DFT results

## Gd,Nb co-doped antipolar orthorhombic Pbca ZrO₂ with 3.12% Gd and 3.12% Nb on the cation sites, zero external stress, random alloy modelled by one Zr₃₀GdNbO₆₄ SQS
r²SCAN results
remark: not checked against measurements
energy difference from the polar Pca2_1 phase, E − E(Pca2_1): -9.9 meV per formula unit